PtPdS4 (space group P21/c), neutral sulfur-site vacancy (V_S) (next to 2 Pd and 1 S), 24 atoms per supercell, pure elements as reference by DFT-LDA (remark: doubtful: it includes the strain energy of another functional's geometry) → formation energy 2.83 eV
Sr3Ag2Ga7 (space group C2/m), neutral Sr vacancy (20-fold site), 36-atom cell, from the pure elements by PET-OMAD-S (machine-learned potential) → formation energy 2.48 eV
Pt2Cu5Zn (space group Pbam), neutral zinc-on-platinum antisite defect (Zn_Pt), 32 atoms per supercell, pure elements as reference by r²SCAN+SOC (remark: doubtful: it includes the strain energy of another functional's geometry) → formation energy 0.68 eV
Hg3ZnSe2Te2 (space group R3m), neutral mercury-site vacancy (V_Hg) (site 3 of 3), 32 atoms per supercell, pure elements as reference by HSE06 hybrid DFT (remark: doubtful: it includes the strain energy of another functional's geometry) → formation energy 1.82 eV
Al7P3As4 (space group R3m), neutral aluminum-site vacancy (V_Al) (site 5 of 7), 42 atoms per supercell, pure elements as reference by DFT (PBEsol) → formation energy 4.08 eV
Ti2NbGe2 (space group P4/mbm), neutral niobium-on-titanium antisite defect (Nb_Ti), 40 atoms per supercell, pure elements as reference by HSE06 hybrid DFT (remark: doubtful: it includes the strain energy of another functional's geometry) → formation energy 0.15 eV
Co2NiCu5 (space group Pmm2), neutral copper-on-nickel antisite defect (Cu_Ni), 32 atoms per supercell, pure elements as reference by r2SCAN meta-GGA → formation energy -0.14 eV
Ga8As5Sb3 (space group Pmm2), neutral Sb vacancy (site 1 of 2), 32-atom cell, from the pure elements by r²SCAN-L (remark: doubtful: it includes the strain energy of another functional's geometry) → formation energy 2.69 eV
Ba2Pd3In (space group R-3m), neutral palladium-site vacancy (V_Pd), 24 atoms per supercell, pure elements as reference by DFT (PBEsol) → formation energy 1.37 eV
Ca2RhPt3 (space group R-3m), neutral Rh vacancy, 24-atom cell, from the pure elements by DFT (PBEsol) → formation energy 1.52 eV
Y8NSe3S3 (space group R-3m), neutral sulfur-on-selenium antisite defect (S_Se), 30 atoms per supercell, pure elements as reference by HSE06 hybrid DFT (remark: doubtful: it includes the strain energy of another functional's geometry) → formation energy -0.40 eV
Sr2TlInI6 (space group R3), neutral iodine-site vacancy (V_I) (site 1 of 2), 30 atoms per supercell, pure elements as reference by r2SCAN meta-GGA → formation energy 3.51 eV
ordered Hf0.2Zr0.8C (space group C2/m), neutral carbon-site vacancy (V_C) (site 3 of 3), 30 atoms per supercell, pure elements as reference by r2SCAN meta-GGA → formation energy 1.17 eV
K2FeGeTe4 (space group I-42m), neutral potassium-site vacancy (V_K), 32 atoms per supercell, pure elements as reference by HSE06 hybrid DFT (remark: doubtful: it includes the strain energy of another functional's geometry) → formation energy 1.60 eV
Sc4RhZnGa2 (space group R-3m), neutral Zn-on-Ga antisite, 32-atom cell, from the pure elements by r2SCAN meta-GGA → formation energy 0.44 eV
Pt2NiCuAl2 (space group R3m), neutral copper-site vacancy (V_Cu), 24 atoms per supercell, pure elements as reference by r2SCAN meta-GGA → formation energy 0.87 eV